First-principles data

Calculations on InAl<sub>2</sub>Sb<sub>2</sub>As in P3m1, #156 with TPSS yield a formation energy of -0.16 eV/atom.
With DFT (PBE), we obtain for a freestanding sheet of ordered GeS<sub>1.5</sub>Se<sub>0.5</sub> (at the lattice parameters of Sn<sub>2</sub>S<sub>3</sub>Se) (remark: doubtful) an E<sub>vac</sub> − E<sub>CBM</sub> of 5.95 eV.